Simulation summary

α-Al2O3 (R-3c), Ge dopant on an Al site, charge 0, spin 1/2, about C3 symmetry, nucleus: Al with 6 O at 1.85 to 1.97 Å, 3.59 Å from the atom with the most spin, mean of 3 alike by HSE (remark: this charge is never the stable one; the isotropic part lacks core polarization) → isotropic ²⁷Al hyperfine coupling a 5.54 MHz, axial ²⁷Al hyperfine coupling b (A∥ = a + 2b) 0.56 MHz